Computed values

According to r2SCAN+rVV10//rev-vdW-DF2, the reaction Ru(PhEt)(chd)* → Ru(cyclo[C(CHCH3)CHCHCHCHCH])(chd)* + H* on Ru(10-11) (PhEt: ethylbenzene, chd: 1,3-cyclohexadiene) (remark: this method puts whole depositions too far uphill) has a ΔE_rxn (species adsorbed separately) of -3.83 eV.
At the r2SCAN+rVV10//rev-vdW-DF2 level, CH2C(O)CHC(C)O* + O* → CHC(O)CHC(C)O* + OH* on Mo(111) (remark: not checked against measurements) shows a ΔE_rxn (species adsorbed separately) of 0.73 eV.